Simulation summary

Calculations on W incorporated on the Nb sublattice in ZrNbMn₂ (Fm-3m) (1 in every 8 substituted) with r2SCAN meta-GGA yield a ΔE_sub of 0.20 eV.
Calculations on Bi incorporated on the Se sublattice (site 5 of 8) in Ga₃AlSe₄ (P3m1) (1 in every 24 substituted) with DFT-LDA (remark: doubtful: it includes the strain energy of another functional's geometry) yield a ΔE_sub of 2.18 eV.
Calculations on La incorporated on the Ba sublattice in Ba₂Pt₃ZnSi₄ (C222) (1 in every 6 substituted) with vdW-DF-C09 (remark: doubtful: it includes the strain energy of another functional's geometry) yield a ΔE_sub of -1.08 eV.
Calculations on F substituting for O (next to 2 Cd, 1 Ga and 1 In) in CdInGaO4 (Cm) (1 in 16) with DFT-LDA (remark: doubtful: it includes the strain energy of another functional's geometry) yield a ΔE_sub of -0.68 eV.
With AM05, we obtain for Ni substituting for Pd (12-fold site) in YPd5Si (P4/mmm) (1 in 20) (remark: doubtful: it includes the strain energy of another functional's geometry) a ΔE_sub of 1.05 eV.
With r²SCAN+D3(BJ), we obtain for Sb incorporated on the Te sublattice in Sn₃Te₂S₂ (P-1) (1 in every 10 substituted) (remark: doubtful: it includes the strain energy of another functional's geometry) a ΔE_sub of 0.71 eV.
With DFT (PBEsol), we obtain for Se incorporated on the O sublattice (site 1 of 3) in MnZn₂O₃ (Cc) (1 in every 18 substituted) (remark: doubtful: it relaxed to a cell whose proportions differ from the given one's by over 8%) a ΔE_sub of 2.50 eV.
Calculations on Na incorporated on the Ca sublattice (20-fold site) in CaNi₂Ga (C2/m) (1 in every 9 substituted) with r2SCAN meta-GGA yield a ΔE_sub of 1.01 eV.
Calculations on O incorporated on the C sublattice (next to 1 Hf and 5 Ti) in Hf₂Ti₃C₄ (C2/m) (1 in every 12 substituted) with HSE06 hybrid DFT yield a ΔE_sub of -3.53 eV.
Calculations on Fe substituting for Ir in Nb3Ir (Pm-3n) (1 in 8) with r²SCAN+rVV10 yield a ΔE_sub of 2.29 eV.
With PET-OMat-S (machine-learned potential), we obtain for As incorporated on the S sublattice (site 1 of 7) in Mg₂Zn₆S₇Se (Pm) (1 in every 14 substituted) a ΔE_sub of 2.33 eV.
Calculations on Pb substituting for Ga (site 1 of 3) in Mg2PdGa8 (Cmmm) (1 in 24) with PET-OMat-S (machine-learned potential) yield a ΔE_sub of 0.32 eV.
With PET-OMat-S (machine-learned potential), we obtain for Li substituting for Mg (site 1 of 3) in Mg3CdZn4S8 (P3m1) (1 in 9) a ΔE_sub of 1.24 eV.
Calculations on Zn incorporated on the Tl sublattice (4-fold site) in Tl₄ZrS₄ (C2/m) (1 in every 12 substituted) with DFT-LDA (remark: doubtful: it includes the strain energy of another functional's geometry) yield a ΔE_sub of 0.80 eV.
With r2SCAN meta-GGA, we obtain for Ti incorporated on the Mg sublattice in CaTi2O4-type MgAl₂O₄ (1 in every 6 substituted) a ΔE_sub of 1.94 eV.
Calculations on Ag incorporated on the In sublattice in chalcopyrite CuInS₂ (1 in every 8 substituted) with SevenNet-0+D3(BJ) (machine-learned potential) yield a ΔE_sub of 1.61 eV.